Simulation summary

According to r²SCAN, CsLaPbF6 (P3, no. 143) (P3 order with 60% unlike pairs) has a calculated band gap of 5.77 eV.
At the HSE level, Ca2VO4 (I-42d, no. 122) (spins alternating (001) planes) shows a calculated band gap of 2.88 eV.